First-principles data

When Al<sub>5</sub>In<sub>3</sub>P<sub>2</sub>As<sub>2</sub>Sb<sub>4</sub> (space group Cm, No. 8) is calculated with r²SCAN (remark: doubtful: it includes the strain energy of another functional's geometry), the formation enthalpy is -0.35 eV atom⁻¹.